{"compound": "surface reaction PF2O_ads → PFO_ads + F_ads on single-crystal Pt(111)", "method": "harmonic transition-state theory on RPBE//rev-vdW-DF2", "log10 of the rate constant of the forward reaction in s⁻¹ at 200 °C": -5.7, "log10 of the rate constant of the forward reaction in s⁻¹ at 300 °C": -2.5, "log10 of the rate constant of the forward reaction in s⁻¹ at 400 °C": -0.2, "base-10 logarithm of the per-site reverse rate constant in s⁻¹ at 300 °C and unit coverages": 6.7}
{"compound": "dissociation of Si(CH3)2(OC(CF3)(CHC(CF3)(O)))* into Si(CH3)(OC(CF3)(CHC(CF3)(O)))* and CH3* on Cu(111)", "method": "harmonic transition-state theory on rev-vdW-DF2", "remark": "this method missed its lab check on barriers", "log10 of the rate constant of the forward reaction in s⁻¹ at 200 °C": 2.1, "log10 of the rate constant of the forward reaction in s⁻¹ at 300 °C": 4.0, "log10 of the rate constant of the forward reaction in s⁻¹ at 400 °C": 5.3, "base-10 logarithm of the per-site reverse rate constant in s⁻¹ at 300 °C and unit coverages": 9.8}
{"compound": "the reaction Al(CH3)(Cp)* → Al(CH3)* + (Cp)* on Al/Cu-terminated η2-CuAl(001) (axes b < c < a)", "method": "harmonic transition-state theory on optB88-vdW//rev-vdW-DF2", "remark": "the same calculation in rev-vdW-DF2 missed its lab check on barriers; the saddle has no imaginary mode on a rigid slab", "log10 of the rate constant of the forward reaction in s⁻¹ at 200 °C": 12.1, "log10 of the rate constant of the forward reaction in s⁻¹ at 300 °C": 12.3, "log10 of the rate constant of the forward reaction in s⁻¹ at 400 °C": 12.4, "base-10 logarithm of the per-site reverse rate constant in s⁻¹ at 300 °C and unit coverages": 8.0}
{"compound": "MoO2Br2* → MoOBr2* + O* on Mo(110) precovered with 10.7 Si/nm²", "system": "1.12 nm² cell", "method": "harmonic transition-state theory on RPBE//rev-vdW-DF2", "remark": "an adsorbed state may be short-lived; may be too fast, as any rise to the separated fragments isn't counted", "log10 of the rate constant of the forward reaction in s⁻¹ at 200 °C": 2.3, "log10 of the rate constant of the forward reaction in s⁻¹ at 300 °C": 4.2, "log10 of the rate constant of the forward reaction in s⁻¹ at 400 °C": 5.4}
{"compound": "reaction Al(N(CH3)2)I2* → AlI2* + N(CH3)2* on Al-terminated D023-ZrAl3(110)", "method": "harmonic transition-state theory on RPBE//rev-vdW-DF2", "log10 of the rate constant of the forward reaction in s⁻¹ at 200 °C": 8.0, "log10 of the rate constant of the forward reaction in s⁻¹ at 300 °C": 8.9, "log10 of the rate constant of the forward reaction in s⁻¹ at 400 °C": 9.6, "base-10 logarithm of the per-site reverse rate constant in s⁻¹ at 300 °C and unit coverages": 5.6, "log10 of the reactive sticking coefficient at 300 °C": 0.0}
{"compound": "reaction Rh(C2H4)2(acac)* + O* → Rh(CH3C(O)CHC(CH2)O)(C2H4)2* + OH* on Rh(111) precovered with 7.6 O per nm²", "system": "1.57 nm² cell, acac: acetylacetonate", "method": "harmonic transition-state theory on optB88-vdW//rev-vdW-DF2", "remark": "the same calculation in rev-vdW-DF2 missed its lab check on clean surfaces' barriers; the layer has a lower arrangement that the search missed; the layer rearranges into a higher form than its reference, and a lower one may exist; the search may have missed a lower arrangement of the layer; may be too fast, as any rise to the separated fragments isn't counted", "log10(kf/s⁻¹) at 200 °C, per site at unit coverages": -2.4, "log10(kf/s⁻¹) at 300 °C, per site at unit coverages": 0.0, "log10(kf/s⁻¹) at 400 °C, per site at unit coverages": 1.7}
{"compound": "surface reaction AlH(CH3)2Cl(ads) + NiCl(ads) → Al(CH3)2Cl(ads) + NiHCl(ads) on Al-terminated NiAl(100)", "method": "harmonic transition-state theory on RPBE//rev-vdW-DF2", "remark": "a bond is so stretched that an adsorbate may be little more than its pieces; further bonds break past the saddle", "log10(kf/s⁻¹) at 200 °C, per site at unit coverages": 6.8, "log10(kf/s⁻¹) at 300 °C, per site at unit coverages": 8.1, "log10(kf/s⁻¹) at 400 °C, per site at unit coverages": 8.9}
{"compound": "reaction Ni(CH3CH(CH2)CH3)Cl* + H* → NiCl* + CH3CH(CH3)CH3* on Al-terminated Ni2Al3(10-11)", "method": "harmonic transition-state theory on optB88-vdW//rev-vdW-DF2", "remark": "the same calculation in rev-vdW-DF2 missed its lab check on barriers; the path may rise further; only an estimate, as no saddle converged", "log10(kf/s⁻¹) at 200 °C, per site at unit coverages": 1.0, "log10(kf/s⁻¹) at 300 °C, per site at unit coverages": 3.1, "log10(kf/s⁻¹) at 400 °C, per site at unit coverages": 4.6, "base-10 logarithm of the per-site reverse rate constant in s⁻¹ at 300 °C and unit coverages": 4.1}
{"compound": "reaction IrCp(CO)2* + O* → IrCp(CO)* + CO2* on Ir(111) precovered with 7.4 O per nm²", "system": "1.61 nm² cell", "method": "harmonic transition-state theory on RPBE//rev-vdW-DF2", "remark": "the barrier may be far too high, as the path may not begin at the reactant's lowest pose; may be too fast, as any rise to the separated fragments isn't counted", "log10(kf/s⁻¹) at 200 °C, per site at unit coverages": 0.5, "log10(kf/s⁻¹) at 300 °C, per site at unit coverages": 2.7, "log10(kf/s⁻¹) at 400 °C, per site at unit coverages": 4.2}
{"compound": "SiH3CH3(ads) → SiH2CH3(ads) + H(ads) on iPr-dad-precovered (0.6 nm⁻²) Ni/Si-terminated NiSi(111)", "system": "1.54 nm² cell, iPr-dad: 1,4-diisopropyl-1,4-diazabutadiene", "method": "harmonic transition-state theory on optB88-vdW//rev-vdW-DF2", "remark": "the same calculation in rev-vdW-DF2 missed its lab check on clean surfaces' barriers; an adsorbed state may be short-lived; the saddle is mainly another motion than the bond's breaking", "log10 of the rate constant of the forward reaction in s⁻¹ at 200 °C": 8.5, "log10 of the rate constant of the forward reaction in s⁻¹ at 300 °C": 9.0, "log10 of the rate constant of the forward reaction in s⁻¹ at 400 °C": 9.3}
{"compound": "surface dissociation step CH3CH2CH2* + * → CH3CHCH2* + H* on Hf/N-terminated HfN(100)", "method": "harmonic transition-state theory on r2SCAN+rVV10//rev-vdW-DF2", "remark": "the same calculation in rev-vdW-DF2 missed its lab check on barriers", "log10 of the rate constant of the forward reaction in s⁻¹ at 200 °C": 2.7, "log10 of the rate constant of the forward reaction in s⁻¹ at 300 °C": 4.5, "log10 of the rate constant of the forward reaction in s⁻¹ at 400 °C": 5.8, "base-10 logarithm of the per-site reverse rate constant in s⁻¹ at 300 °C and unit coverages": 3.7}
{"compound": "rearrangement of adsorbed Ta(NH3)I5 to adsorbed Ta(NH2)(HI)I4 on the N-terminated (10-11) surface of ε-TaN", "method": "harmonic transition-state theory on RPBE//rev-vdW-DF2", "remark": "the path may rise further; only an estimate, as no saddle converged; further bonds break past the saddle", "log10 of the rate constant of the forward reaction in s⁻¹ at 200 °C": 1.2, "log10 of the rate constant of the forward reaction in s⁻¹ at 300 °C": 3.5, "log10 of the rate constant of the forward reaction in s⁻¹ at 400 °C": 5.2}
{"compound": "dissociation of adsorbed HCOOH into adsorbed COOH and H on CO-precovered Ru(10-15) (8.9 CO per nm²)", "system": "1.35 nm² cell", "method": "harmonic transition-state theory on RPBE//rev-vdW-DF2", "remark": "the layer rearranges into a higher form than its reference, and a lower one may exist; the barrier may be too high, as the path starts above the reactants' lowest state; the search may have missed a lower arrangement of the layer; the reactant is unbound in this method, so this means little", "log10 of the rate constant of the forward reaction in s⁻¹ at 200 °C": 7.5, "log10 of the rate constant of the forward reaction in s⁻¹ at 300 °C": 8.4, "log10 of the rate constant of the forward reaction in s⁻¹ at 400 °C": 9.1}
{"compound": "surface dissociation step CH3CH2NHCH3* + * → CH3CHNHCH3* + H* on Co/Si-terminated CoSi2(110)", "method": "harmonic transition-state theory on optB88-vdW//rev-vdW-DF2", "remark": "the same calculation in rev-vdW-DF2 missed its lab check on barriers", "log10 of the rate constant of the forward reaction in s⁻¹ at 200 °C": 2.9, "log10 of the rate constant of the forward reaction in s⁻¹ at 300 °C": 4.6, "log10 of the rate constant of the forward reaction in s⁻¹ at 400 °C": 5.7, "base-10 logarithm of the per-site reverse rate constant in s⁻¹ at 300 °C and unit coverages": 3.6, "log10 of the reactive sticking coefficient at 300 °C": -2.1}
{"compound": "reaction Ti(cyclo[CCHCHCHCHCH])* → Ti* + cyclo[CCHCHCHCHCH]* on Si/Ti-terminated C54-TiSi2(131) (axes a < b < c)", "method": "harmonic transition-state theory on optB88-vdW//rev-vdW-DF2", "remark": "the same calculation in rev-vdW-DF2 missed its lab check on barriers", "log10 of the rate constant of the forward reaction in s⁻¹ at 200 °C": -3.4, "log10 of the rate constant of the forward reaction in s⁻¹ at 300 °C": -0.5, "log10 of the rate constant of the forward reaction in s⁻¹ at 400 °C": 1.6, "base-10 logarithm of the per-site reverse rate constant in s⁻¹ at 300 °C and unit coverages": 6.0}
{"compound": "CHCHCCHC* → CHCCHC* + CH* on HfSi(210) (Si-term., b < c < a)", "method": "harmonic transition-state theory on optB88-vdW//rev-vdW-DF2", "remark": "the same calculation in rev-vdW-DF2 missed its lab check on barriers", "log10 of the rate constant of the forward reaction in s⁻¹ at 200 °C": -2.2, "log10 of the rate constant of the forward reaction in s⁻¹ at 300 °C": 0.5, "log10 of the rate constant of the forward reaction in s⁻¹ at 400 °C": 2.5, "base-10 logarithm of the per-site reverse rate constant in s⁻¹ at 300 °C and unit coverages": 5.2}
{"compound": "reaction AlCpCl* → AlCl* + (Cp)* on Al/Ru-terminated RuAl(110)", "method": "harmonic transition-state theory on optB88-vdW//rev-vdW-DF2", "remark": "the same calculation in rev-vdW-DF2 missed its lab check on barriers; an adsorbate's ring lies on the surface, and has nearly left its metal", "log10 of the rate constant of the forward reaction in s⁻¹ at 200 °C": 11.6, "log10 of the rate constant of the forward reaction in s⁻¹ at 300 °C": 11.9, "log10 of the rate constant of the forward reaction in s⁻¹ at 400 °C": 12.1}
{"compound": "reaction Si2H6* → SiH3SiH2* + H* on Si-terminated PtSi(011) (axes b < a < c) precovered with 3.8 CH2CHCH2 per nm²", "system": "1.58 nm² cell", "method": "harmonic transition-state theory on r2SCAN+rVV10//rev-vdW-DF2", "remark": "the same calculation in rev-vdW-DF2 missed its lab check on clean surfaces' barriers; the saddle has no imaginary mode on a rigid slab; the barrier may be too low, as DFT didn't follow the whole path", "log10 of the rate constant of the forward reaction in s⁻¹ at 200 °C": 5.1, "log10 of the rate constant of the forward reaction in s⁻¹ at 300 °C": 6.1, "log10 of the rate constant of the forward reaction in s⁻¹ at 400 °C": 6.8, "base-10 logarithm of the per-site reverse rate constant in s⁻¹ at 300 °C and unit coverages": 1.8, "log10(reaction probability per collision from the gas) at 300 °C, site blocking by the layer ignored": -6.1}
{"compound": "the reaction Si2H6* → SiH3SiH2* + H* on Si-terminated Mo3Si(110) precovered with 3.7 PF3 per nm²", "system": "1.35 nm² cell", "method": "harmonic transition-state theory on RPBE//rev-vdW-DF2", "remark": "the layer rearranges into a higher form than its reference, and a lower one may exist; the reactant is unbound in this method, so this means little", "log10 of the rate constant of the forward reaction in s⁻¹ at 200 °C": 12.3, "log10 of the rate constant of the forward reaction in s⁻¹ at 300 °C": 12.5, "log10 of the rate constant of the forward reaction in s⁻¹ at 400 °C": 12.7}
{"compound": "adsorbed CH3CH2CH3 → adsorbed CH3CH2CH2 + adsorbed H on θ-CuAl2(101) with Al/Cu termination", "method": "harmonic transition-state theory on optB88-vdW//rev-vdW-DF2", "remark": "the same calculation in rev-vdW-DF2 missed its lab check on barriers", "log10 of the rate constant of the forward reaction in s⁻¹ at 200 °C": -4.3, "log10 of the rate constant of the forward reaction in s⁻¹ at 300 °C": -1.5, "log10 of the rate constant of the forward reaction in s⁻¹ at 400 °C": 0.4, "base-10 logarithm of the per-site reverse rate constant in s⁻¹ at 300 °C and unit coverages": 0.3, "log10 of the reactive sticking coefficient at 300 °C": -13.7}
{"compound": "reaction Mo(N(CH3)2)2* → Mo(N(CH3)2)* + N(CH3)2* on Mo/Si-terminated tetragonal MoSi2(110)", "method": "harmonic transition-state theory on rev-vdW-DF2", "remark": "this method missed its lab check on barriers", "log10 of the rate constant of the forward reaction in s⁻¹ at 200 °C": -3.7, "log10 of the rate constant of the forward reaction in s⁻¹ at 300 °C": -0.8, "log10 of the rate constant of the forward reaction in s⁻¹ at 400 °C": 1.2, "base-10 logarithm of the per-site reverse rate constant in s⁻¹ at 300 °C and unit coverages": 5.4}
{"compound": "the reaction CHCHCHCHC* → CHCHC* + C2H2* on Si-terminated ZrSi2(021) (axes c < a < b)", "method": "harmonic transition-state theory on optB88-vdW//rev-vdW-DF2", "remark": "the same calculation in rev-vdW-DF2 missed its lab check on barriers", "log10 of the rate constant of the forward reaction in s⁻¹ at 200 °C": 4.7, "log10 of the rate constant of the forward reaction in s⁻¹ at 300 °C": 6.0, "log10 of the rate constant of the forward reaction in s⁻¹ at 400 °C": 6.9, "base-10 logarithm of the per-site reverse rate constant in s⁻¹ at 300 °C and unit coverages": 1.7}
{"compound": "AlH(CH3)2* ⟶ AlH(CH3)* + CH3* on Al/Co-terminated CoAl(110) with a CH2CHCH2 areal density of 3.3 per nm²", "system": "0.91 nm² cell", "method": "harmonic transition-state theory on r2SCAN+rVV10//rev-vdW-DF2", "remark": "the same calculation in rev-vdW-DF2 missed its lab check on clean surfaces' barriers; the saddle has no imaginary mode on a rigid slab; the energy of spin polarization is rev-vdW-DF2's; the barrier may be too low, as DFT didn't follow the whole path; the slab's lower magnetic state isn't used", "log10 of the rate constant of the forward reaction in s⁻¹ at 200 °C": 2.3, "log10 of the rate constant of the forward reaction in s⁻¹ at 300 °C": 4.1, "log10 of the rate constant of the forward reaction in s⁻¹ at 400 °C": 5.3, "base-10 logarithm of the per-site reverse rate constant in s⁻¹ at 300 °C and unit coverages": -4.6, "log10(reaction probability per collision from the gas) at 300 °C, site blocking by the layer ignored": 0.0}